| crystal | symmetry | theory | average interband contribution to Im(ε) in the 800–2500 nm range |
|---|---|---|---|
| AlGaTa | Cmcm | r2SCAN | 23 |
| AgPd2As | Cmcm | r2SCAN | 38 |
| Al2Zr2Sc | P4/mbm | r2SCAN | 28 |
| Rh2Mg2Si | P4/mbm | r2SCAN | 8.7 |
| ZnHf3O | Cmcm | r2SCAN | 23 |
| Sc6ZnGa5 | Cmmm | r2SCAN | 23 |
| Mg2Au3Zn | P4/mmm | r2SCAN | 35 |
| AlTaTiC | P6_3mc | r2SCAN | 25 |
| NiZr2C | Cmcm | r2SCAN | 22 |
| AlTaNi2 | P6_3/mmc | r2SCAN | 21 |
| CuRu5V4 | P4/mmm | r2SCAN | 49 |
| ZrAuGaSn | Pmmm | r2SCAN | 28 |
| IrRhRbSb2 | I-4m2 | r2SCAN+rVV10 | 8.0 |
| Au2CuMg | P4/mmm | r2SCAN | 12 |
| SnGa2Au8 | C2/m | r2SCAN | 56 |
| GaVTaC | P-3m1 | r2SCAN | 27 |
| Pd2RhS2 | Ibam | r2SCAN | 29 |
| ZnPtBaGe2 | I-4m2 | r2SCAN | 20 |
| Sn4Ag4Sc3 | Immm | r2SCAN | 23 |
| Ru5Y2B4 | Fmmm | r2SCAN | 45 |
| AuCo8 | I4/mmm | r2SCAN | 44 |
| Ga4Au8Ca | I4/mmm | r2SCAN | 48 |
| YB2C2 | I4/mcm | r2SCAN | 0.71 |
| InZnAuY | F-43m | r2SCAN | 26 |